Calculated properties

Within DFT-r2SCAN, a Zn atom occupying an Al lattice site (Zn<sub>Al</sub>) (next to 11 Al and 1 Ge) in Al<sub>8</sub>Ge (I4/mmm, no. 139) (sublattice concentration 1/24) is found to have a density of states within about 0.4 eV of the Fermi level of 0.405 states/eV per atom.

Neutral antisite Mg on the Al sublattice (Mg<sub>Al</sub>) (4-fold site) in BaMgAl<sub>2</sub>Si (Imm2, no. 44) (supercell of 25 atoms) was studied in DFT-PBEsol, where its density of states within about 0.4 eV of the Fermi level equals 0.327 states/eV per atom.

The (110) surface of Li<sub>2</sub>O (P4<sub>2</sub>/mnm, no. 136) (film 9.1 angstroms in thickness) was studied in EV93, where its ionization potential equals 2.8 eV.

A neutral vacant Te site (Va<sub>Te</sub>) in SnTe<sub>2</sub> (P-3m1, no. 164) (supercell of 27 atoms) was studied in DFT-PBEsol, where its mean outward shift of the defect site's first shell of neighbours equals 0.067 Å and its largest shift of a host atom equals 0.177 Å.

The (111) surface of Rb<sub>2</sub>ZrBr<sub>6</sub> (Fm-3m, no. 225) (film 6.1 angstroms in thickness) was studied in SevenNet-0 (machine-learned potential), where its surface energy equals 0.0 J/m².

A (110) slab of MgMnRhPt (approx. thickness 9 Å, Li instead of the outermost Mg) was studied in DFT-r2SCAN, where its net magnetic moment equals 1.3 μB per atom.

Within r2SCAN+SOC, Mg substituting for In in TiAl3-type Pd3In (I4/mmm) (1 in 8) is found to have a density of states within about 0.4 eV of the Fermi level of 0.518 states/eV per atom.

Within DFT-PBEsol, V<sub>2</sub>AlF<sub>9</sub> (P-3m1, no. 164) is found to have a density of states within about 0.4 eV of the Fermi level of 0.431 states/eV per atom, a spin polarisation near the Fermi level of 100 % and a largest spin moment on one atom of 1.600 μB.

A Cl atom occupying a Se lattice site (Cl<sub>Se</sub>) in Ti<sub>5</sub>Se<sub>4</sub> (I4/m, no. 87) (sublattice concentration 1/12) was studied in DFT-PBEsol, where its substitution energy equals 0.6 eV.

CuCo<sub>3</sub>Ni<sub>2</sub>S<sub>8</sub> (R3m, no. 160) was studied in DFT (LDA), where its density of states within about 0.4 eV of the Fermi level equals 0.494 states/eV per atom.

Within DFT-r2SCAN, MoW2ZrS6Te2 (Imm2) (remark: doubtful: it includes the strain energy of another functional's geometry) is found to have an energy of mixing from W3ZrS6Te2 and Mo3ZrS6Te2 in the Imm2 structure of 12.92 meV/atom.

An Al atom occupying a Hg lattice site (Al<sub>Hg</sub>) in Hg<sub>4</sub>ZnSeTe<sub>4</sub> (I-4, no. 82) (sublattice concentration 1/12) was studied in DFT-PBEsol, where its substitution energy equals -0.2 eV.

Within HISS, the (010) surface of V5Ru6Zn (Cmmm) (18.9 Å film) (remark: doubtful: it includes the strain energy of another functional's geometry) is found to have a surface energy of 3.0 J/m².

A N atom occupying a C lattice site (N<sub>C</sub>) (site 5 of 7) in V<sub>2</sub>Nb<sub>3</sub>Ta<sub>2</sub>C<sub>7</sub> (R3m, no. 160) (N doping level: 14.3%) was studied in HLE17, where its density of states within about 0.4 eV of the Fermi level equals 0.538 states/eV per atom.

Within DFT-HSE06, a Ru atom occupying a Fe lattice site (Ru<sub>Fe</sub>) in LiNbFeSn (F-43m, no. 216) (sublattice concentration 1/8) is found to have a calculated widest gap near the Fermi level of 1.108 eV and a calculated gap between filled and empty levels of 1.108 eV.

The (001) surface of Hf<sub>2</sub>NiC (Cmcm, no. 63) (film 6.7 angstroms in thickness) was studied in DFT-HSE06 (remark: doubtful: it includes the strain energy of another functional's geometry), where its surface energy equals 2.6 J/m².